Simulation summary

crystal	case	theory	remark	strain energy of the glass in the initial state of migration [eV]
potassium interstitial in amorphous hydrogenated silicon, 10 at.% hydrogen	charge +1, mean over cells	r²SCAN	a learned potential made the glass	-0.49
single interstitial Ir atom in a-HfSiO4	charge +1, mean over cells	r²SCAN	a learned potential made the glass	1.99